Calculated properties

Sc₄PdAg₃ [P4/mmm], (110) slab, 11.8 Å film by r2SCAN+SOC (remark: doubtful: it includes the strain energy of another functional's geometry) → surface energy γ 1.2 J/m²
In₄HgSe₃ [Pmn2₁], (010) slab, 8.0 Å film by r2SCAN+D4 (remark: doubtful: it includes the strain energy of another functional's geometry) → surface energy γ 0.3 J/m²
IrB [Pnma], (010) slab, 7.7 Å film by r²SCAN (remark: doubtful: it includes the strain energy of another functional's geometry) → surface energy γ 2.2 J/m²
TiNi₂Cu [P4/mmm], (110) slab, 10.7 Å film by r²SCAN → surface energy γ 1.8 J/m²
NiBi₄ [P4/nbm], (100) slab, 13.0 Å film by r²SCAN (remark: doubtful) → surface energy γ 0.4 J/m²
V₂MnPd₈ [C2/m], (001) slab, 11.7 Å film by r2SCAN+rVV10 (remark: doubtful: it includes the strain energy of another functional's geometry) → surface energy γ 2.3 J/m²
ordered Sn₀.₅Ge₃.₅C [I-4m2], (100) slab, 5.6 Å film by HSE (remark: doubtful: it includes the strain energy of another functional's geometry) → surface energy γ 0.9 J/m²
LaIrGe2 [Cmcm], (001) surface, 6.6 Å film by GGA-PBEsol → surface energy γ 1.2 J/m²